When NbSi2 (niobium silicide) in P6222, no. 180 (C40 crystal, stretched in the [2-1-10] direction, cell otherwise free to relax) is calculated with DFT-r2SCAN, the spacing of the Si-Si neighbours stretched most by the load at 0% strain in tension is 2.840 Å, the spacing of the Si-Si neighbours stretched most by the load at 1% strain in tension is 2.870 Å, the spacing of the Si-Si neighbours stretched most by the load at 2.5% strain in tension is 2.914 Å, the spacing of the Si-Si neighbours stretched most by the load at 5% strain in tension is 2.987 Å, the spacing of the Si-Si neighbours stretched most by the load at 7.5% strain in tension is 3.063 Å and the spacing of the Si-Si neighbours stretched most by the load at 10% strain in tension is 3.141 Å.